First-principles data

formula & symmetry & system & method & remark & m_e* [m0] \\
\hline
antimony pentachloride & No. 14 & external pressure of 4 GPa & r²SCAN+D3(BJ) & doubtful: two programs disagree under rVV10 & 2.11 \\
C10H12As2O8S2 & No. 2 & - & HSE06+D3(BJ) & doubtful: the cell isn't fully relaxed & 1.39 \\
LiNb13O33 & C2/m & +2.25% shear strain between [100] and [010] & r²SCAN+D3(BJ) & doubtful: the cells may differ in a second way, such as a distortion that only some of them made, so their differences needn't come from the stated change & 0.89 \\
LiHg2GaSe4 & I-4 & - & WC & - & 0.09 \\
AlGaS2Se & No. 36 & biaxial ε_∥ = -1.6%, (010) plane & PBEsol+D3(BJ) & doubtful & 0.51 \\
RbAg2AuS2 & C2/c & - & r²SCAN-L & - & 0.44 \\
C5H8F4N2O & No. 15 & - & rVV10 & doubtful & 3.18 \\
Cs2CuAuCl2Br4 & No. 139 & ε_[100] = -3%, uniaxial & DFT-HSE06 & - & 0.45 \\